Computed values

formula	symmetry	case	method	remark	result
Ba4TiSb4	P4_2/nmc	substitutional Al on the Ti site (Al_Ti), in the growth that favours it most	r2SCAN+rVV10 with HSE06 band edges	further charges may be stable	formation energy with Fermi level at valence band top (charge 0) 0.46 eV; formation energy with Fermi level at valence band top (charge -1) 0.59 eV
Cu2ZnIn2S5	Cm	substitutional Al on the Zn site (Al_Zn), in the growth that favours it most	r2SCAN with HSE06 band edges	-	formation energy with Fermi level in mid gap 0.19 eV